Calculated properties

Calculations on CoRu2Ni (No. 187) with MACE-MPA-0 (machine-learned potential) yield an incompressibility of 251 GPa.
With GGA-PBEsol, we obtain for YP (No. 225) (on the lattice of ErP) an average nearest-neighbor distance of 2.769 angstrom and a mean distance d_avg of the 6 nearest atoms from the Y site of 2.769 angstrom.